Calculated properties

Calculations on pyrochlore Y2Ti2O7 in Fd-3m with r²SCAN+U, scaled to measurement yield a r2SCAN+U ²E → ⁴A₂ transition energy of Mn⁴⁺ of 1.86 eV.

Calculations on Li2MgZrO4 in P2/c with r²SCAN+U, scaled to measurement yield a r2SCAN+U ²E → ⁴A₂ transition energy of Mn⁴⁺ of 1.85 eV.

Calculations on CaAlTaO5 in C2/c with r²SCAN+U, scaled to measurement yield a r2SCAN+U ²E → ⁴A₂ transition energy of Mn⁴⁺ of 1.81 eV.

Calculations on cubic pyrochlore Cd2Nb2O7 (ion: Mn4+) with r²SCAN+U, scaled to measurement yield a r2SCAN+U ²E → ⁴A₂ transition energy of Mn⁴⁺ of 1.77 eV.

Calculations on Li3Mg2TaO6 in C2/m with r²SCAN+U, scaled to measurement yield a r2SCAN+U ²E → ⁴A₂ transition energy of Mn⁴⁺ of 1.84 eV.

With r²SCAN+U, scaled to measurement, we obtain for K2ZrO3 in C2/m a r2SCAN+U ²E → ⁴A₂ transition energy of Mn⁴⁺ of 1.98 eV.

Calculations on pyrochlore La2Ti2O7 in Fd-3m with r²SCAN+U, scaled to measurement yield a r2SCAN+U ²E → ⁴A₂ transition energy of Mn⁴⁺ of 1.91 eV.

Calculations on Y2GaTaO7 in Imma (ion: Mn4+, site: Ga) with r²SCAN+U, scaled to measurement yield a r2SCAN+U ²E → ⁴A₂ transition energy of Mn⁴⁺ of 1.85 eV.

Calculations on InAlO3 in R3c with r²SCAN+U, scaled to measurement yield a r2SCAN+U ²E → ⁴A₂ transition energy of Mn⁴⁺ of 1.81 eV.